Q: What does HISS+SOC give for a free-standing 2D crystal of monoclinic Sn2PtSe6 (C2/m, #12) (2-layer stack) (remark: doubtful: this k-mesh is coarse for a metal)?
A: The ionization energy is 6.44 eV.